Calculated properties

Zr₃Mn₈In (P3m1, #156)
functional: r²SCAN
cell volume per atom: 16.5 Å^3/atom